{"formula": "Pb2HfSnO6", "sg": "R3", "xc": "r²SCAN+rVV10 with the gap of HSE06, with independent particles", "k (film, λ = 193 nm)": 1.21, "real part of the film's complex refractive index at 193 nm": 2.37}
{"formula": "Hg2PoSe", "sg": "P2/m", "case": "(001) surface", "xc": "r²SCAN+rVV10", "surface formation energy [J/m^2]": 0.22}
{"formula": "CdGeS", "sg": "Imm2", "xc": "r²SCAN+rVV10", "enthalpy of formation [eV/atom]": -0.47}
{"formula": "Cs3SnPTe2", "sg": "P21/c", "xc": "r²SCAN+rVV10", "G-modulus [GPa]": 7, "E [GPa]": 17}
{"formula": "Bi2O(SeO3)2", "sg": "P42/ncm", "xc": "a fit to the RPA's screening (on r²SCAN's bands)", "inverse screening length [Å⁻¹]": 1.32}
{"formula": "Te4S", "sg": "P3221", "xc": "r²SCAN+rVV10", "bulk modulus B0 [GPa]": 23}
{"formula": "LiFe2Rh3O8", "sg": "R-3m", "xc": "r²SCAN+U", "G-modulus [GPa]": 63, "E [GPa]": 170}
{"formula": "NaCa3Zr4N8", "sg": "R-3m", "xc": "r²SCAN", "volume [Å3/atom]": 13.2}
{"formula": "SrPbSe2", "sg": "R-3m", "xc": "r²SCAN+rVV10", "volume [Å3/atom]": 29.9}
{"formula": "Cs2AgNbTe4", "sg": "P-1", "xc": "r²SCAN+rVV10, quasi-harmonic to first order", "αV/3 at 300 K (r2SCAN) [ppm/°C]": 25.3, "average Grüneisen parameter at 300 K (r2SCAN)": 1.22, "(∂P/∂T)_V at 300 K (r2SCAN) [MPa/K]": 1.25}
{"formula": "(0001) Ba6CoSc2Ta3O18 surface", "sg": "P-3m1", "case": "non-spin-polarized", "xc": "r²SCAN+rVV10", "surface formation energy [J/m^2]": 1.53}
{"formula": "Sr3Ca6Sn2GeS12", "sg": "Pmm2", "xc": "r²SCAN+rVV10", "G-modulus [GPa]": 34, "E [GPa]": 86}